Calculated properties

Q: What does r2SCAN give for the Nowotny–Juza LiCdAs(110) surface (outermost layer LiCdAs, subsurface LiCdAs, from the bulk band edges)?
A: The electron affinity (EA) is 3.9 eV.

Task: estimate the r2SCAN result for a neutral Gd vacancy in Gd2SiO5 [C2/c] (site 8f at 0.04 0.25 0.46, Gd-rich).
Answer: unrelaxed defect formation energy 16.03 eV and change in total magnetic moment 6 μ_B

Task: estimate the r2SCAN result for the Sr$_4$Ti$_4$O$_{11}$(111) surface [Amm2] (outermost layer Sr$_2$O$_5$, subsurface 2 Ti).
Answer: WF 2.9 eV

Q: What does r2SCAN with HSE06 band edges give for Al$_\text{i}$ in dmitryivanovite (monocalcium aluminate) (remark: further charges may be stable)?
A: The emission FWHM at room temperature for hole capture in charge state +1 is 0.88 eV.